1. the reaction Al(N(CH3)2)2(acac)* → Al(N(CH3)2)(acac)* + N(CH3)2* on Al/Cu-terminated θ-CuAl2(101), acac: acetylacetonate: rev-vdW-DF2 Al-N distance in the transition state (breaking bond) 2.83 Å, magnitude of the transition state's imaginary frequency (rigid slab) 59 cm-1, net Bader charge on the adsorbate in the transition state -0.38 e, zero-point correction to the forward barrier -0.02 eV